crystal & symmetry & case & functional & result \\
\hline
Sn3GeO8 & Pmmm & F substituting for O (site 1 of 4), 1 in 16 & r2SCAN & lattice parameter a 3.160 Å; lattice constant b 6.747 Å; unit cell dimension c 6.674 Å; average nearest-neighbor distance at the 3-coordinate dopant site 2.159 Å; ΔV/V (per-atom volumes) 3.354 % \\
zinc indium gallium oxide (Zn₃InGaO₆) & R3m, #160 & germanium-on-indium substitution (Ge_In), 1 in 4 & PBE & lattice parameter a 3.323 Å; unit cell dimension c 42.02 Å; average nearest-neighbor distance at the 6-coordinate dopant site 2.015 Å; ΔV/V (per-atom volumes) -0.994 % \\
Pt₄SeS₇ & P3m1, #156 & - & PBE+D3(BJ) & lattice parameter a 7.202 Å; unit cell dimension c 4.712 Å; mass per unit volume 8.502 g cm⁻³; mean nearest-neighbour distance 2.401 Å; mean spacing of neighbouring layers 4.712 Å \\
LuVAs₂Cl₂ & Pm, #6 & - & PBE+D3(BJ) & lattice parameter a 6.137 Å; lattice constant b 3.535 Å; unit cell dimension c 6.333 Å; mass per unit volume 5.401 g cm⁻³; mean nearest-neighbour distance 2.457 Å; cell angle beta (conventional cell) 91.52 deg \\